r²SCAN+rVV10 gives BrCu₂HgI₃ [No. 8] a calculated least direct gap with spin-orbit coupling of 0.51 eV. r²SCAN+rVV10 gives K2HgBr2Cl2 [Pbam] a calculated least direct gap with spin-orbit coupling of 2.50 eV. r2SCAN predicts that LiO₃Ta [No. 127] has a calculated least direct gap with spin-orbit coupling of 3.09 eV. Experiment gives LiO3Ta (R3c) a smallest direct gap of 4.9 eV (298 K). r²SCAN+rVV10 gives Au₂Rb₂Se₃ [No. 15] a calculated least direct gap with spin-orbit coupling of 1.63 eV. r2SCAN predicts that Al₂As₂O₇Yb [No. 155] has a calculated least direct gap with spin-orbit coupling of 0.13 eV. r2SCAN gives BeF₄RbTl [No. 11] a calculated least direct gap with spin-orbit coupling of 5.25 eV. r²SCAN+rVV10 predicts that BiCs₃Se₃ [No. 198] has a calculated least direct gap with spin-orbit coupling of 2.07 eV. r2SCAN predicts that LaN₃Ta [No. 12] has a calculated least direct gap with spin-orbit coupling of 2.13 eV. r²SCAN+rVV10 predicts that Rb2Tl2S3 [C2/m] has a calculated least direct gap with spin-orbit coupling of 0.93 eV. r²SCAN+rVV10 predicts that Ba₂S₁₀Sb₄Si [No. 135] has a calculated least direct gap with spin-orbit coupling of 1.63 eV. r2SCAN gives BaN₃W [No. 5] a calculated least direct gap with spin-orbit coupling of 1.60 eV. r²SCAN+rVV10 gives AlBaRbTe₃ [No. 63] a calculated least direct gap with spin-orbit coupling of 1.21 eV.